compound; space group; system; functional; remark; formation energy [eV]
Rh2PdZn3; P4/mmm; neutral Zn-site vacancy (8-fold site), 24-atom host supercell, chemical potentials taken from the elemental phases; r²SCAN; -; 3.0
LaYCo2; Amm2; neutral native Co interstitial, 28-atom host supercell, chemical potentials taken from the elemental phases; MACE-MPA-0 (machine-learned potential); -; 0.9
Nb3Mo4; R3m; neutral Nb-site vacancy (site 3 of 3), 28-atom supercell, Mo-rich conditions; BEEF-vdW; doubtful: it includes the strain energy of another functional's geometry; 3.6
SrAuBi; F-43m; neutral Bi-on-Au antisite defect, 24-atom host supercell, chemical potentials taken from the elemental phases; PET-MAD-S 1.6 (machine-learned potential); -; 1.5
Pt2AuCu5; I4/mmm; neutral Pt-site vacancy, 32-atom host supercell, chemical potentials taken from the elemental phases; TM; doubtful: it includes the strain energy of another functional's geometry; 2.1
Hf2Zr3C2N3; Cm; neutral native N interstitial, 30-atom host supercell, chemical potentials taken from the elemental phases; r2SCAN-L; doubtful: it includes the strain energy of another functional's geometry; 2.2
L11 PdAg; -; neutral Ag-site vacancy, 32-atom supercell, Pd-rich conditions; SG4; doubtful: it includes the strain energy of another functional's geometry; 1.5
TiRh2Pd; P4/mmm; neutral Ti-site vacancy, 32-atom host supercell, chemical potentials taken from the elemental phases; GAM; -; 4.3
CaP4; P21/c; neutral P-site vacancy (3-fold site), 30-atom supercell, Ca-rich conditions; PET-OMat-S (machine-learned potential); -; 1.0
Ir2Cu3Al5; C2/m; neutral native Ir interstitial, 30-atom host supercell, chemical potentials taken from the elemental phases; r2SCAN+D3(BJ); -; -0.8
SrIn4Ga3; P4/mmm; neutral Sr-site vacancy, 32-atom host supercell, chemical potentials taken from the elemental phases; PBEsol; -; 2.2
Pt2AuCu9; P4/mmm; neutral Pt vacancy, 48-atom cell, from the pure elements; r2SCAN+SOC; doubtful: it includes the strain energy of another functional's geometry; 2.1
HfPdSi; Pnma; neutral Hf-site vacancy, 24-atom host supercell, chemical potentials taken from the elemental phases; SCAN; doubtful: it includes the strain energy of another functional's geometry; 4.0
GeSb2Se4; R3m; neutral Sb-site vacancy (site 2 of 2), 28-atom host supercell, chemical potentials taken from the elemental phases; rev-vdW-DF2; -; 1.1
NpN; Fm-3m; neutral N vacancy, 32-atom cell, N-rich; r²SCAN; doubtful: it includes the strain energy of another functional's geometry; 4.0
InGaAl2P4; I-42m; neutral Ga-on-Al antisite defect, 40-atom host supercell, chemical potentials taken from the elemental phases; LDA; doubtful: it includes the strain energy of another functional's geometry; 0.5